Computed values

GaAlTe2 in Cmc21 was studied in an optimally tuned hybrid (PBE-based, with a spin-orbit correction), where its calculated band gap indirectness (E_dir − Eg) from the optimally tuned hybrid equals 0.09 eV.
Within an optimally tuned hybrid (PBE-based, with a spin-orbit correction), Cs₂Cd₃S₄ in Ibam is found to have a calculated band gap indirectness (E_dir − Eg) from the optimally tuned hybrid of 0.00 eV.